Calculated properties

Formula; Space group; Method; Theoretical energy band gap [eV]
Li2CaLuMgGaN4; P21/m; HSE06 hybrid DFT; 3.14
MoNb2O10Ti; P21, No. 4; rev-vdW-DF2; 1.44